First-principles data

PBEsol run on CsRbPtC2 (P3m1), (11-20) facet, 11.0-Å-thick slab finished: electron affinity = 1.13 eV